First-principles data

* InS (space group P6_3/mmc, no. 194), isolated sheet, 3 layers: DFT-LDA ionization potential (IP) 6.08 eV